Calculated properties

In at the Mo(110)/TaN(0001) coincidence interface with Ta-terminated WC-type TaN, most favorable segregation site, 1 solute per 1.05 nm², supercell with 15:14 surface cells, rotation angle 0.4°, in-plane strains in TaN of 1.4% and -0.7%; r2SCAN (remark: an idealized interface, with no sites tried inside the TaN); shortest In-Mo distance from the solute 2.77 Å; shortest In-Ta distance from the solute 2.79 Å; Bader charge of the In solute -0.19 e; Hirshfeld magnetic moment of the In solute 0.00 μB; Voronoi volume of the In solute 17.1 Å³
reaction Ni(Me-amd)2* → Ni(CH3NC(CH3)NCH2)(Me-amd)* + H* on Al/Ni-terminated NiAl(110) precovered with 2.4 Me-amd per nm², 1.64 nm² cell, Me-amd: N,N'-dimethylacetamidinate; harmonic transition-state theory on RPBE//rev-vdW-DF2 (remark: any barrier to entering the layer is left out; may be too fast, as any rise to the separated fragments isn't counted); log10 of the reaction probability per collision from the gas (300 °C, if the layer doesn't block it) -52.8
monoclinic HfO₂, complex of a F dopant on an O site and a Nb dopant on a Hf site, charge 0, spin 1, on the O site with 3 Hf at a mean 2.08 Å, about C1 symmetry, nucleus: O with 3 Hf at 2.12 to 2.22 Å and 1 Nb at 2.17 Å, 2.17 Å from the atom with the most spin; PBEsol on HSE06 geometries; isotropic ¹⁷O hyperfine coupling a 2.79 MHz; axial ¹⁷O hyperfine coupling b (A∥ = a + 2b) 1.53 MHz; quadrupole coupling eQVzz/h of ¹⁷O -1.46 MHz; net spin on the atom (in its Voronoi cell) 0.062 electrons
an extra Ir atom in amorphous SrTiO3, charge 0, mean over cells' lowest sites; r2SCAN (remark: not checked against measurements; a learned potential made the glass); solution energy (against bulk Ir) 3.32 eV; solution energy (against a free Ir atom) -3.79 eV
F/Si(100) at a coverage of 13.5 atoms/nm² (starting from the clean p(2×2) buckled-dimer surface), one impact of a neutral 50 eV Ar atom, polar angle 30° from the surface normal, flight line 1.53 Å from F 1.0 Å over the top and 1.74 Å from F 0.9 Å over the top, slab temperature 0 K, depth = distance below the highest host atom, negative if above; r²SCAN molecular dynamics (remark: one trajectory, not a mean); distance from the projectile to its nearest atom (at 453.1 fs) 3.61 Å
ligand substitution in aqueous medium ([Mo(OH)₄(H₂O)₂] + C₄H₆O₆ ⇄ [Mo(C₄H₃O₆)(OH)(H₂O)₂] + 3 H₂O), ligand, in any protonation state: L-tartrate; ωB97M-V/C-PCM//B3LYP-D4 with no outer waters (remark: not checked against measurements, and ωB97M-V/SMD's mean absolute error on binding constants is 9.3 log units); log10 of the equilibrium constant at 25 °C 10.5
Ge, complex of As at a substitutional site and Bi at a substitutional site, total spin moment of 0 μB in the +2 charge state and 1 μB in the +1 charge state; DD-r²SCAN (remark: one charge is never the lowest (negative U); the pair isn't bound at some charges); transition level above valence band (+2/+1) 0.33 eV; transition level below conduction band (+2/+1) 0.38 eV
SiH3SiHSiH3 adsorbed on Si-terminated CoSi2(111) precovered with 3.4 (EtCp) per nm², 1.49 nm² cell; rev-vdW-DF2 (remark: an adsorbate has partly split; the layer has a lower arrangement that the search missed); net Bader charge on the adsorbate -0.03 e; work function change on adsorption 0.12 eV; highest harmonic wavenumber of the adsorbate 2160 cm-1